Computed values

Formula & Symmetry & Case & Functional & Result \\
\hline
GeO16Pb7 & Immm & - & HSEsol & density 9.52 g/cm³; energy above competing phases 40 meV/atom \\
La2NiO6Ti & P21/c & temperature: 300, mass of: O, mass: 64.0 & Boltzmann equation in r²SCAN+U, with O's mass set to 64 & mean width of the phonons, as a share of their frequency, at 300 K by the Boltzmann equation in r2SCAN+U, with one element's mass changed 2.10 %; share of the lattice thermal conductivity that is tunnelling between modes at 300 K by the Boltzmann equation in r2SCAN+U, with one element's mass changed 15.00 %; share of the heat-carrying phonons' scattering that is by four-phonon collisions at 300 K by the Boltzmann equation in r2SCAN+U, with one element's mass changed 8.0 %; free path beyond which half of the heat is carried at 300 K by the Boltzmann equation in r2SCAN+U, with one element's mass changed 24.3 nm \\
Hf3Ni3Sb4 & I-43d & - & Boltzmann equation in r²SCAN & mean width of the phonons, as a share of their frequency, at 300 K by the Boltzmann equation in r2SCAN 1.10 % \\
C40 HfSn2 & - & - & r²SCAN+rVV10 & plasma frequency along a 4.88 eV; plasma frequency along b 4.88 eV; plasma frequency along c 4.37 eV; highest plasma frequency of any direction 4.88 eV \\
As3Ba2Y & C2/m & - & r2SCAN & shear modulus 10 GPa; Young's modulus 28 GPa \\
Fe7Ni2 & Fmmm & - & r2SCAN & energy of formation -0.04 eV per atom \\
(312) TaW7 surface & P4/mmm & - & r²SCAN+rVV10 & surface energy 4.09 J/m² \\
spinel magnesium orthogermanate & - & - & r2SCAN & lattice thermal conductivity in its best direction at 300 K by the Boltzmann equation in r2SCAN 34.25 W/(m K) \\
Co6Fe & C2/m & - & r2SCAN & width of the hyperbolic range of photon energy 0.00 eV; chroma C* 5; lightness L* 75; redness a* 1; yellowness b* -5; least plasma energy over polarisations 7.60 eV \\
double perovskite BiNdO6Sr2 & - & - & r2SCAN & lattice thermal conductivity along a at 300 K by the Boltzmann equation in r2SCAN 2.43 W/(m K); lattice thermal conductivity along b at 300 K by the Boltzmann equation in r2SCAN 2.38 W/(m K); lattice thermal conductivity along c at 300 K by the Boltzmann equation in r2SCAN 2.36 W/(m K); free path beyond which half of the heat is carried at 300 K by the Boltzmann equation in r2SCAN 28.5 nm; mean lattice thermal conductivity with one isotope of each element at 300 K by the Boltzmann equation in r2SCAN 2.46 W/(m K); share of the heat-carrying phonons' scattering that is by four-phonon collisions at 300 K by the Boltzmann equation in r2SCAN 14.0 % \\
Th4B2C4O & C2/m & - & r2SCAN & volume 15.1 Å³ per atom \\
Ho3O6V & R-3 & - & r2SCAN & density 8.00 g/cm³; energy above competing phases 24 meV/atom \\
AlMnPt & P63/mmc & - & r²SCAN+DMFT at 600 K with a fixed double counting, paramagnetic, with an assumed rate for phonons & paramagnet's Seebeck coefficient at 600 K by DMFT 18 μV/K \\
IrLa2O6 & P42/mnm & - & r2SCAN & density 6.79 g/cm³; energy above competing phases 130 meV/atom; cohesive energy 5.89 eV/atom \\
(0001) As2CaMgZn surface & P3m1 & - & r²SCAN+rVV10 & surface energy 0.78 J/m² \\
dirubidium trisulfide (Rb2S3) & Cmc21 & (110)-oriented surface & r²SCAN+rVV10 & surface energy 0.27 J/m² \\